First-principles data

Q: What does rev-vdW-DF2//r²SCAN+rVV10 give for the reaction Zn* + 2 HCl(g) + 2 pyridine(g) → Zn vacancy holding 2 H + ZnCl2(py)2(g) (py = pyridine) at a top Zn atom (originally bonded to 3 O) on clean wurtzite ZnO(10-10) surface (cell area 1.34 nm²) (remark: not checked against measurements)?
A: The overall reaction energy per removed atom is -3.12 eV.

Task: estimate the ωB97M-V//r²SCAN+rVV10 result for the etch reaction 1/2 In2O3(s) + 3 HCl(g) + 2 THF(g) → InCl3(THF)2(g) + 1.5 H2O(g) of In2O3 bulk phase in Ia-3 (remark: only r2SCAN+rVV10 has a lab check's verdict).
Answer: overall reaction energy per removed atom -2.15 eV

Task: estimate the r²SCAN+rVV10 result for the etch reaction ZrO2(s) + 4 HCOOH(g) → Zr(HCOO)4(g) + 2 H2O(g) of ZrO2 bulk phase in P21/c.
Answer: overall reaction energy per removed atom 0.58 eV

Task: estimate the r²SCAN+rVV10 result for the etch reaction ZrF4(s) + 4 H2(g) → ZrH4(g) + 4 HF(g) of ZrF4 bulk phase in C2/c.
Answer: overall reaction energy per removed atom 12.28 eV

Task: estimate the r²SCAN+rVV10 result for the reaction Al* + 3 F* + 3 Zn(C2H5)2(g) → Al vacancy + Al(C2H5)3(g) + 3 ZnF(C2H5)(g) at a top Al atom (originally bonded to 2 O and 2 F) on amorphous Al2O3 with 7.2 F per nm² (1.11 nm² cell) (remark: this method missed its lab check on which materials etch; one patch of a glass that a learned potential made; the surface is metastable, as it has a lower form).
Answer: overall reaction energy per removed atom 5.63 eV

Q: What does rev-vdW-DF2//r²SCAN+rVV10 give for the reaction Al* + 3 F* + H2(g) → Al vacancy + AlHF2(g) + HF(g) at a top Al atom (originally bonded to 5 F) on α-AlF3(01-12), 5c site (cell area 1.92 nm²) (remark: r2SCAN+rVV10 missed its lab check on which materials etch)?
A: The overall reaction energy per removed atom is 6.28 eV.

Task: estimate the HSE06-D3(BJ)//r²SCAN+rVV10 result for the reaction Hf* + 4 F* + C2H6(g) → Hf vacancy + HfF3(C2H5)(g) + HF(g) at a top Hf atom (originally bonded to 5 F and 1 O) on a-HfO2 with 6.7 F/nm² (cell area 1.19 nm²) (remark: r2SCAN+rVV10 missed its lab check on which materials etch; one patch of a glass that a learned potential made; the surface is metastable, as it has a lower form).
Answer: overall reaction energy per removed atom 6.21 eV

Q: What does RPBE//r²SCAN+rVV10 give for the reaction Cu* + 2 Cl* + CH3CN(g) → Cu vacancy + CuCl2(CH3CN)(g) at a top Cu atom (originally bonded to 4 Cl) on CuCl2(001) (1.67 nm² cell) (remark: not checked against measurements; a lower magnetic state may exist; its electronic state is in doubt)?
A: The overall reaction energy per removed atom is 0.74 eV.